crystal; symmetry; theory; surface formation energy [J m-2]
tetragonal In2Se2S (211) surface; No. 109; r2SCAN+rVV10; 0.46